Calculated properties

Task: estimate the PBE+D3(BJ) result for a neutral N vacancy (site 1 of 8) in GeSi5N8 (Pm) (28-atom cell).
Answer: total spin magnetic moment of the cell 1 Bohr magnetons and maximum spin magnetic moment on a single atom 0.381 Bohr magnetons

Task: estimate the PBEsol result for N substituting for O (next to 2 Hf) in HfZrO4 (P-4m2) (under -1% of biaxial strain in the (001) plane, 12.5% N).
Answer: total spin magnetic moment of the cell 1 Bohr magnetons and maximum spin magnetic moment on a single atom 0.524 Bohr magnetons

Task: estimate the PBE result for V substituting for Zr (4-fold site) in Zr3GeO8 (I-42m) (16.7% V).
Answer: total spin magnetic moment of the cell 1 Bohr magnetons

Task: estimate the PBEsol result for a neutral P vacancy in GaAlNP (P3m1) (36-atom cell) (remark: doubtful).
Answer: total spin magnetic moment of the cell 0.105 Bohr magnetons and maximum spin magnetic moment on a single atom 0.016 Bohr magnetons

Task: estimate the PBE result for a neutral Si vacancy defect (VSi) in stishovite (silicon dioxide) (P4₂/mnm, No. 136) (24 atoms/cell) (remark: doubtful: the moment doesn't fit the electron count, so bands are partly filled on this k-mesh).
Answer: total spin magnetic moment of the cell 3.122 Bohr magnetons and maximum spin magnetic moment on a single atom 0.449 Bohr magnetons

Task: estimate the PBE result for Hg on the Al site (HgAl) in cesium aluminate (I4₁/amd, No. 141) (-1% biaxial strain in the (001) plane, 1/8 doping).
Answer: total spin magnetic moment of the cell 1 Bohr magnetons and maximum spin magnetic moment on a single atom 0.162 Bohr magnetons

Q: What does PBEsol give for a neutral Mg vacancy defect (VMg) (site 1 of 3) in Mg₅O₆Zn (Cmmm, No. 65) (24 atoms/cell) (remark: doubtful: the moment doesn't fit the electron count, so bands are partly filled on this k-mesh)?
A: The total spin magnetic moment of the cell is 1.875 Bohr magnetons and the maximum spin magnetic moment on a single atom is 0.199 Bohr magnetons.

Q: What does optB88-vdW give for a neutral interstitial Li atom (Liᵢ) in LuO₈Ta₂Y (P2, No. 3) (24 atoms/cell)?
A: The total spin magnetic moment of the cell is 0.994 Bohr magnetons and the maximum spin magnetic moment on a single atom is 0.341 Bohr magnetons.

Task: estimate the LDA result for Cl substituting for Se in ZrTiS3Se (P3m1) (1 in 4) (remark: doubtful).
Answer: total spin magnetic moment of the cell 0.001 Bohr magnetons and maximum spin magnetic moment on a single atom 0.000 Bohr magnetons

Q: What does PBEsol give for Fe on the Zn site (FeZn) in hexagonal zinc sulphide (doped with 12.5% iron)?
A: The total spin magnetic moment of the cell is 4 Bohr magnetons and the maximum spin magnetic moment on a single atom is 3.427 Bohr magnetons.

Q: What does r2SCAN+D4 give for Si on the Al site (SiAl) (site 2 of 4) in Al₂InN₃ (P3m1, No. 156) (on 1 of 12 sublattice sites) (remark: doubtful)?
A: The total spin magnetic moment of the cell is 0.002 Bohr magnetons and the maximum spin magnetic moment on a single atom is 0.000 Bohr magnetons.

Q: What does PBEsol give for a neutral N vacancy defect (VN) in Ca₂N₂Zn (I4/mmm, No. 139) (25 atoms/cell) (remark: doubtful: the moment doesn't fit the electron count, so bands are partly filled on this k-mesh)?
A: The total spin magnetic moment of the cell is 0.750 Bohr magnetons and the maximum spin magnetic moment on a single atom is 0.022 Bohr magnetons.